Relaxed structures from a DFT study of MoI4 adsorbed on Mo(110) precovered with 5.3 I per nm²

They can include metastable forms and reference structures, such as a clean host or a free molecule. Learned potentials proposed many of the starting structures, and made any amorphous part.

A slab (I10Mo65, net moment 2.7 μB), relaxed in rev-vdW-DF2 with the first 32 atoms held:
75
Lattice="10.9074 0 0 -3.6358 10.2836 0 0 0 27.5" pbc="T T F"
Mo 0 0 6
Mo 2.727 0 6
Mo 5.454 0 6
Mo 8.181 0 6
Mo -0.909 2.571 6
Mo 1.818 2.571 6
Mo 4.545 2.571 6
Mo 7.272 2.571 6
Mo -1.818 5.142 6
Mo 0.909 5.142 6
Mo 3.636 5.142 6
Mo 6.363 5.142 6
Mo -2.727 7.713 6
Mo 0 7.713 6
Mo 2.727 7.713 6
Mo 5.454 7.713 6
Mo 0.909 1.285 8.226
Mo 3.636 1.285 8.226
Mo 6.363 1.285 8.226
Mo 9.089 1.285 8.226
Mo 0 3.856 8.226
Mo 2.727 3.856 8.226
Mo 5.454 3.856 8.226
Mo 8.181 3.856 8.226
Mo -0.909 6.427 8.226
Mo 1.818 6.427 8.226
Mo 4.545 6.427 8.226
Mo 7.272 6.427 8.226
Mo -1.818 8.998 8.226
Mo 0.909 8.998 8.226
Mo 3.636 8.998 8.226
Mo 6.363 8.998 8.226
Mo 5.451 0.018 10.438
Mo -0.895 2.569 10.447
Mo 3.646 5.13 10.427
Mo 9.08 5.139 10.449
Mo 6.371 5.152 10.424
Mo -0.931 10.277 10.446
Mo 8.174 0.003 10.479
Mo 1.824 2.579 10.489
Mo 4.549 2.57 10.461
Mo 7.269 2.552 10.472
Mo 0.917 5.15 10.485
Mo -2.721 7.706 10.472
Mo 0.002 7.719 10.457
Mo 2.724 7.715 10.474
Mo 5.453 7.712 10.455
Mo -3.634 10.282 10.473
Mo 3.682 1.223 12.565
Mo 9.123 1.298 12.605
Mo -0.056 3.881 12.574
Mo 5.426 3.891 12.554
Mo 8.209 3.879 12.616
Mo 1.89 6.355 12.584
Mo 4.582 6.391 12.617
Mo 7.237 6.446 12.582
Mo -1.824 8.976 12.583
Mo 0.877 9.009 12.637
Mo 3.566 9.053 12.584
Mo 0.892 1.295 12.738
Mo 2.711 3.844 12.741
Mo -0.913 6.427 12.748
Mo 6.346 8.98 12.692
Mo 6.399 1.284 12.767
I 4.646 2.5 14.88
I 0.725 7.423 14.934
I 1.018 3.353 15.029
I 8.285 5.501 14.96
I 4.55 7.927 14.976
I -2.756 9.803 15.068
I 8.203 1.498 15.204
Mo 5.74 9.746 16.907
I 6.911 7.648 18.089
I 3.432 9.7 18.243
I -0.33 1.417 18.266

A slab (I10Mo65), relaxed in rev-vdW-DF2 with the first 32 atoms held:
75
Lattice="10.9074 0 0 -3.6358 10.2836 0 0 0 27.5" pbc="T T F"
Mo 0 0 6
Mo 2.727 0 6
Mo 5.454 0 6
Mo 8.181 0 6
Mo -0.909 2.571 6
Mo 1.818 2.571 6
Mo 4.545 2.571 6
Mo 7.272 2.571 6
Mo -1.818 5.142 6
Mo 0.909 5.142 6
Mo 3.636 5.142 6
Mo 6.363 5.142 6
Mo -2.727 7.713 6
Mo 0 7.713 6
Mo 2.727 7.713 6
Mo 5.454 7.713 6
Mo 0.909 1.285 8.226
Mo 3.636 1.285 8.226
Mo 6.363 1.285 8.226
Mo 9.089 1.285 8.226
Mo 0 3.856 8.226
Mo 2.727 3.856 8.226
Mo 5.454 3.856 8.226
Mo 8.181 3.856 8.226
Mo -0.909 6.427 8.226
Mo 1.818 6.427 8.226
Mo 4.545 6.427 8.226
Mo 7.272 6.427 8.226
Mo -1.818 8.998 8.226
Mo 0.909 8.998 8.226
Mo 3.636 8.998 8.226
Mo 6.363 8.998 8.226
Mo -0.008 0.03 10.421
Mo -2.712 7.701 10.448
Mo -0.02 7.721 10.442
Mo 5.451 7.728 10.442
Mo 2.718 -0.001 10.465
Mo 1.848 2.552 10.454
Mo 4.551 2.577 10.471
Mo 7.262 2.57 10.469
Mo 9.993 2.564 10.464
Mo -1.813 5.14 10.471
Mo 0.914 5.143 10.458
Mo 3.642 5.125 10.462
Mo 6.385 5.138 10.5
Mo 2.713 7.739 10.454
Mo 1.83 10.261 10.452
Mo 4.533 10.279 10.467
Mo 3.689 1.252 12.515
Mo 0.092 3.797 12.518
Mo -1.928 9.044 12.545
Mo 9.087 1.306 12.584
Mo 4.548 6.424 12.618
Mo 1.775 6.468 12.551
Mo 6.388 8.95 12.571
Mo 6.391 1.263 12.689
Mo 5.429 3.877 12.699
Mo -0.932 6.415 12.737
Mo 7.246 6.392 12.664
Mo 0.9 8.956 12.71
Mo 3.645 8.982 12.658
Mo 0.895 1.28 12.792
Mo 2.745 3.86 12.799
Mo 8.193 3.869 12.782
I -0.871 4.606 14.898
Mo 5.423 5.311 14.928
I 2.695 1.938 14.963
I 6.761 2.934 15.023
I 2.614 5.654 15.035
I 5.314 8.047 14.965
I -1.01 8.258 14.953
I 2.282 9.801 15.002
I 10.115 1.031 15.17
I 7.456 6.099 16.82
I 4.451 4.144 17.456

A slab (I10Mo65, net moment 2.6 μB), relaxed in rev-vdW-DF2 with the first 32 atoms held:
75
Lattice="10.9074 0 0 -3.6358 10.2836 0 0 0 27.5" pbc="T T F"
Mo 0 0 6
Mo 2.727 0 6
Mo 5.454 0 6
Mo 8.181 0 6
Mo -0.909 2.571 6
Mo 1.818 2.571 6
Mo 4.545 2.571 6
Mo 7.272 2.571 6
Mo -1.818 5.142 6
Mo 0.909 5.142 6
Mo 3.636 5.142 6
Mo 6.363 5.142 6
Mo -2.727 7.713 6
Mo 0 7.713 6
Mo 2.727 7.713 6
Mo 5.454 7.713 6
Mo 0.909 1.285 8.226
Mo 3.636 1.285 8.226
Mo 6.363 1.285 8.226
Mo 9.089 1.285 8.226
Mo 0 3.856 8.226
Mo 2.727 3.856 8.226
Mo 5.454 3.856 8.226
Mo 8.181 3.856 8.226
Mo -0.909 6.427 8.226
Mo 1.818 6.427 8.226
Mo 4.545 6.427 8.226
Mo 7.272 6.427 8.226
Mo -1.818 8.998 8.226
Mo 0.909 8.998 8.226
Mo 3.636 8.998 8.226
Mo 6.363 8.998 8.226
Mo 8.18 0.017 10.434
Mo 4.541 2.572 10.441
Mo 0.9 5.13 10.447
Mo 6.365 5.133 10.434
Mo 7.274 10.263 10.444
Mo 2.735 0.003 10.488
Mo 5.442 0.006 10.465
Mo -0.9 2.584 10.463
Mo 1.816 2.573 10.465
Mo 7.249 2.567 10.455
Mo -1.815 5.136 10.47
Mo 3.662 5.15 10.451
Mo -0.01 7.725 10.455
Mo 2.73 7.717 10.455
Mo 5.458 7.706 10.467
Mo 8.174 7.711 10.48
Mo 9.105 1.248 12.627
Mo 0.852 1.295 12.584
Mo 6.316 1.315 12.616
Mo 2.728 3.834 12.553
Mo 8.171 3.912 12.566
Mo -0.849 6.401 12.589
Mo 1.804 6.449 12.613
Mo 4.608 6.387 12.615
Mo 0.918 8.959 12.601
Mo 3.627 8.97 12.615
Mo 6.3 9.055 12.599
Mo 3.648 1.264 12.693
Mo 0.002 3.848 12.748
Mo 5.468 3.86 12.695
Mo 7.267 6.473 12.654
Mo -1.819 8.998 12.745
I 1.603 2.745 14.894
I 3.214 7.309 14.924
I -1.529 4.874 14.968
I 7.328 8.168 14.987
I -0.041 9.828 15.03
I 7.744 0.986 15.065
I 5.373 4.075 15.44
Mo 7.643 3.233 16.95
I 9.977 2.262 17.868
I 7.598 5.519 18.328
I 6.032 1.742 18.443

A slab (I10Mo65, net moment 2.1 μB), relaxed in rev-vdW-DF2 with the first 32 atoms held:
75
Lattice="10.9074 0 0 -3.6358 10.2836 0 0 0 27.5" pbc="T T F"
Mo 0 0 6
Mo 2.727 0 6
Mo 5.454 0 6
Mo 8.181 0 6
Mo -0.909 2.571 6
Mo 1.818 2.571 6
Mo 4.545 2.571 6
Mo 7.272 2.571 6
Mo -1.818 5.142 6
Mo 0.909 5.142 6
Mo 3.636 5.142 6
Mo 6.363 5.142 6
Mo -2.727 7.713 6
Mo 0 7.713 6
Mo 2.727 7.713 6
Mo 5.454 7.713 6
Mo 0.909 1.285 8.226
Mo 3.636 1.285 8.226
Mo 6.363 1.285 8.226
Mo 9.089 1.285 8.226
Mo 0 3.856 8.226
Mo 2.727 3.856 8.226
Mo 5.454 3.856 8.226
Mo 8.181 3.856 8.226
Mo -0.909 6.427 8.226
Mo 1.818 6.427 8.226
Mo 4.545 6.427 8.226
Mo 7.272 6.427 8.226
Mo -1.818 8.998 8.226
Mo 0.909 8.998 8.226
Mo 3.636 8.998 8.226
Mo 6.363 8.998 8.226
Mo 5.459 0.011 10.445
Mo 9.082 5.134 10.444
Mo -2.716 7.718 10.441
Mo -0.91 10.272 10.438
Mo 10.902 0.004 10.48
Mo -0.906 2.571 10.47
Mo 1.823 2.584 10.453
Mo 4.551 2.566 10.473
Mo 7.273 2.57 10.49
Mo 0.924 5.15 10.45
Mo 3.65 5.132 10.493
Mo 6.37 5.141 10.469
Mo -0.002 7.714 10.465
Mo 2.724 7.695 10.451
Mo 5.443 7.703 10.451
Mo 4.542 10.276 10.464
Mo 0.907 1.25 12.597
Mo 3.671 1.242 12.608
Mo 6.33 1.299 12.642
Mo 0.051 3.804 12.62
Mo 8.145 3.888 12.636
Mo 7.327 6.406 12.608
Mo -0.957 6.455 12.594
Mo -1.791 8.979 12.649
Mo 0.865 9.037 12.59
Mo 3.705 8.97 12.62
Mo 6.389 9.02 12.592
Mo 9.059 1.31 12.717
Mo 5.509 3.818 12.729
Mo 2.623 3.897 12.66
Mo 1.891 6.378 12.661
Mo 4.475 6.511 12.659
I 0.482 7.383 14.893
I 7.327 0.139 15.009
I 3.776 2.753 14.951
I 9.55 3.251 14.968
I 5.943 5.844 14.967
I -3.075 9.869 14.968
I 2.953 5.882 17.738
I 1.086 2.19 18.141
I -1.244 5.723 18.262
Mo 1.02 4.654 18.956
I 1.311 4.795 21.519
